First-principles data

Q: What does HSE06 with r2SCAN's spin-orbit shift give for 1L-ZrS2/1L-MoTeSe?
A: The computed bandgap of MoTeSe is 1.59 eV and the computed bandgap of ZrS2 is 1.98 eV.